{"compound": "ordered Mg0.5Zn0.5Te", "system": "film, in (110) orientation,, about 11 Å thick, with S for the outermost Te", "method": "HISS", "electron affinity [eV]": 3.42}
{"compound": "LaCoIrGe2", "space_group": "I-4m2", "system": "(100) surface, 8.2 Å film", "method": "HSE06", "calculated bandgap energy [eV]": 0.00}
{"compound": "CoFe5Ni4", "space_group": "P4/m", "method": "r²SCAN", "magnetization M [μB/atom]": 1.90}
{"compound": "Au3Cu5", "space_group": "Cmmm", "system": "Cu_Au (q = 0) center (next to 4 Au and 8 Cu), 32-atom cell", "method": "r²SCAN", "average displacement of first-nearest-neighbor atoms away from the defect site [Å]": -0.065, "largest displacement of a host atom [Å]": 0.082}